Simulation summary

When the formation of Mo(NH$_3$)P(PF$_3$)$_3$* and PF$_3$* from Mo(NH$_3$)P(PF$_3$)$_4$* on the Mo/N-terminated (001) facet of β-phase Mo$_2$N is calculated with RPBE//rev-vdW-DF2, the activation barrier from the adsorbed reactant is 0.77 eV. We ran optB88-vdW//rev-vdW-DF2 on the MoSi$_2$(110) surface step PH$_3$(a) → PH$_2$(a) + H(a) (tetragonal phase, Mo/Si-terminated) (remark: the same calculation in rev-vdW-DF2 missed its lab check) and found that its activation barrier from the adsorbed reactant is 0.84 eV and its energy of the transition state relative to the gas-phase reactant is -0.68 eV. We ran rev-vdW-DF2 on the elementary step CH$_3$CH$_2$OH* → CH$_2$CH$_2$OH* + H* on CH$_2$CHCH$_2$-covered Ru(0001) with 2.9 preadsorbed CH$_2$CHCH$_2$ per nm² (surface cell area 1.02 nm²) (remark: this method missed its lab check on clean surfaces' barriers) and found that its activation barrier from the adsorbed reactant is 0.84 eV and its reverse activation barrier from the separately adsorbed products is 1.00 eV. We ran rev-vdW-DF2 on the reaction CH3OH* → CH3* + OH* on Ir(211) precovered with 9.1 CO per nm² (1.09 nm² cell) (remark: this method missed its lab check on clean surfaces' barriers; only an estimate, as no saddle converged) and found that its activation barrier from the adsorbed reactant is 1.77 eV, its reverse activation barrier from the separately adsorbed products is 1.34 eV, its energy of the transition state relative to the gas-phase reactant is 1.14 eV and its energy of the transition state less that on the clean surface, both relative to the gas is 0.59 eV. When the reaction Ni(PF$_3$)* → Ni* + PF$_3$* on Al-terminated Ni$_2$Al$_3$(10-11) is calculated with RPBE//rev-vdW-DF2 (remark: the barrier may be too low, as DFT didn't follow the whole path; an earlier saddle may be higher), the activation barrier from the adsorbed reactant is 0.95 eV. We ran rev-vdW-DF2 on CH$_3$N(ads) → CH$_3$(ads) + N(ads) on RuAl(110) with mixed Al/Ru termination (remark: this method missed its lab check) and found that its activation barrier from the adsorbed reactant is 1.50 eV. We ran r²SCAN+rVV10//rev-vdW-DF2 on HCN* → CN* + H* on Rh(100) (remark: the same calculation in rev-vdW-DF2 missed its lab check) and found that its activation barrier from the adsorbed reactant is 0.55 eV and its energy of the transition state relative to the gas-phase reactant is -1.91 eV. We ran optB88-vdW//rev-vdW-DF2 on the reaction AlH3(N(CH3)3)* → AlH3* + N(CH3)3* on Mo(110) precovered with 2.3 acac per nm² (1.75 nm² cell, acac: acetylacetonate) (remark: the same calculation in rev-vdW-DF2 missed its lab check on clean surfaces' barriers; it may split as it lands; the layer has a lower arrangement that the search missed; only an estimate, as no saddle converged) and found that its activation barrier from the adsorbed reactant is 1.40 eV. When SiH$_2$I$_2$* → SiH$_2$I* + I* on the Si-terminated NbSi$_2$(10-12) surface with 7.8 CH$_3$/nm² preadsorbed (surface cell area 1.53 nm²) is calculated with r²SCAN+rVV10//rev-vdW-DF2 (remark: the same calculation in rev-vdW-DF2 missed its lab check on clean surfaces' barriers; the surface itself rearranges; an adsorbed state may be short-lived; it may split as it lands; the saddle has no imaginary mode on a rigid slab; the layer rearranges into a higher form than its reference, and a lower one may exist; may include a further rebuilding of the surface; an earlier saddle may be higher), the activation barrier from the adsorbed reactant is 0.88 eV. When Al(CH$_3$)Cl$_2$_ads → Al(CH$_3$)Cl_ads + Cl_ads on aluminum-terminated NiAl(100) is calculated with RPBE//rev-vdW-DF2, the activation barrier from the adsorbed reactant is 0.22 eV and the energy of the transition state relative to the gas-phase reactant is -1.49 eV. When the elementary step SiH$_2$Cl$_2$* → SiHCl$_2$* + H* on the EtCp-precovered (3.4 per nm²) Si-terminated CoSi$_2$(111) surface (surface cell area 1.49 nm²) is calculated with RPBE//rev-vdW-DF2 (remark: the layer has a lower arrangement that the search missed; the barrier may be too high, as the path starts above the reactants' lowest state; DFT didn't follow the whole path; the reactant is unbound in this method, so this means little), the activation barrier from the adsorbed reactant is 0.82 eV. When the reaction Ta(N(CH3)2)5* → Ta(N(CH3)2)4* + N(CH3)2* on N-terminated ε-TaN(10-11) is calculated with r²SCAN+rVV10//rev-vdW-DF2 (remark: the same calculation in rev-vdW-DF2 missed its lab check), the activation barrier from the adsorbed reactant is 0.27 eV and the energy of the transition state relative to the gas-phase reactant is -2.91 eV. When the reaction Ni(cyclo[CCHCHCHCH])* → Ni* + cyclo[CCHCHCHCH]* on Ni/Si-terminated NiSi(010) (axes b < a < c) is calculated with r²SCAN+rVV10//rev-vdW-DF2 (remark: the same calculation in rev-vdW-DF2 missed its lab check; the saddle has no imaginary mode on a rigid slab), the activation barrier from the adsorbed reactant is 0.50 eV. We ran r²SCAN+rVV10//rev-vdW-DF2 on CH$_3$CHCH$_2$* → CH$_3$CCH$_2$* + H* on Al/Cu-terminated η2-CuAl(001) (axes b < c < a) (remark: the same calculation in rev-vdW-DF2 missed its lab check) and found that its activation barrier from the adsorbed reactant is 1.26 eV and its energy of the transition state relative to the gas-phase reactant is 0.01 eV. When the reaction CCHCHCHC* → CHCHCHC* + C* on Ru/Si-terminated CsCl-type RuSi(110) precovered with 14.4 Si per nm² (surface cell area 0.97 nm²) is calculated with rev-vdW-DF2 (remark: this method missed its lab check on clean surfaces' barriers; the surface itself rearranges; the barrier may be too high, as the path starts above the reactants' lowest state; the layer rearranges into a higher form than its reference, and a lower one may exist), the activation barrier from the adsorbed reactant is 1.72 eV and the reverse activation barrier from the separately adsorbed products is 0.95 eV.